Simulation summary

interstitial C near the SiO2/4H-SiC interfaces on both polar faces (model 3) (1.3 Å past interface 1 into amorphous SiO2 on the 4H-SiC(0001) Si face, bonds to 1 O and 1 Si when charged +2, to 1 O and 2 Si when charged -2) was studied in HISS (remark: one site in one model; includes a wider rearrangement of the stack; the same calculation in HSE06 missed its lab check), where its +2/+1 trap level above the valence band edge of 4H-SiC equals 0.19 eV, its +1/0 trap level above the valence band edge of 4H-SiC equals 0.58 eV and its 0/-1 trap level above the valence band edge of 4H-SiC equals 3.23 eV. Within HSE06, the C interstitial near the Al2O3/4H-SiC(0001) interface (interface 2 of Al2O3 on C-face 4H-SiC (000-1), 5.4 Å into the 4H-SiC, coordinated by 1 C and 2 Si in charge state +2 and by 4 Si in charge state -2) (remark: one site in one model; this method missed its lab check) is found to have a +1/0 trap level above the valence band edge of 4H-SiC of 1.58 eV, a +1/0 transition level below the CBM of 4H-SiC of 1.56 eV, a defect level (+1/0) above E_V of a-Al2O3 of 4.14 eV and a (+1/0) charge transition level below the CBM of amorphous Al2O3 of 1.30 eV.